We ran r²SCAN on a Si dangling bond (backed by three N) with added SH near the interface of Si3N4 on the polar faces of GaN (1.0 Å into the amorphous Si3N4 from interface 2, the N face, (000-1), of GaN against Si3N4) (remark: one site in one model; the passivant also bonds to other atoms; the passivant doesn't stay bonded at the defect; the defect moves or rebonds away from this site; this method missed its lab check) and found that its equilibrium N-H bond length, charge state +2 is 1.024 Å, its harmonic N–H stretching wavenumber in charge state +2 is 3392 1/cm, its N-H stretching-mode wavenumber including anharmonicity, charge state +2 is 3237 1/cm, its harmonic N-D bond-stretching wavenumber, charge state q = +2 is 2479 1/cm and its anharmonic N–D stretching-mode wavenumber (q = +2) is 2395 1/cm.
When an interfacial N dangling bond backed by two Al and one Ga, with H added, in Si3N4 on the polar faces of Al0.25Ga0.75N (1.0 Å into the Al0.25Ga0.75N from interface 2, the N face, (000-1), of Al0.25Ga0.75N against Si3N4) is calculated with r²SCAN (remark: one site in one model; this method missed its lab check), the equilibrium N-H bond length, charge state 0 is 1.026 Å, the harmonic N–H stretching wavenumber in charge state 0 is 3360 1/cm, the N-H stretching-mode wavenumber including anharmonicity, charge state 0 is 3202 1/cm, the harmonic N-D bond-stretching wavenumber, charge state q = 0 is 2455 1/cm and the anharmonic N–D stretching-mode wavenumber (q = 0) is 2371 1/cm.